Simulation summary

K3Ag3As2 (space group R-3m, no. 166) was studied in DFT-HSE06, where its compression modulus equals 24 GPa. CsCl-type SmRh was studied in DFT-r2SCAN, where its compression modulus equals 84 GPa. TaTi3Nb10Pd2 (space group Pmmm, no. 47) was studied in PET-MAD-S 1.6 (machine-learned potential), where its compression modulus equals 139 GPa. Within BEEF-vdW, Ga2Mg5Bi (space group I4/mmm) is found to have a compression modulus of 39 GPa. Within DFT-r2SCAN, BaHCl2 (space group P2/m, no. 10) is found to have a compression modulus of 33 GPa. HfTa2N (space group P4/nmm) was studied in DFT-PBEsol, where its compression modulus equals 228 GPa. Cs2Rb2Cd4Sb3As (space group I4mm, no. 107) was studied in DFT-PBEsol, where its compression modulus equals 20 GPa. Cu2B2S2TeSe (space group C2, no. 5) was studied in HSE03+SOC, where its compression modulus equals 91 GPa. BaMoFeP2 (space group I-4m2, no. 119) was studied in SevenNet-l3i5 (machine-learned potential), where its compression modulus equals 69 GPa. Within MACE-MPA-0 (machine-learned potential), Cs2Tl3Cl5 (space group C2/m, no. 12) is found to have a compression modulus of 14 GPa. Within DFT-PBEsol, In3Al2N4As (space group R3m, no. 160) is found to have a compression modulus of 123 GPa. YScTe3 (space group P21/m, no. 11) was studied in DFT-PBEsol, where its compression modulus equals 31 GPa. Ca4ZnCu5Al2 (space group Amm2) was studied in DFT-PBEsol, where its compression modulus equals 67 GPa. Nb4NiInC2 (space group P-6m2, no. 187) was studied in DFT-PBEsol, where its compression modulus equals 198 GPa. Eu2CoRu3Si4 (space group C222, no. 21) was studied in SevenNet-l3i5 (machine-learned potential), where its compression modulus equals 115 GPa. Within DFT-PBEsol, Rh2AgGa2 (space group P4/mbm, no. 127) is found to have a compression modulus of 177 GPa.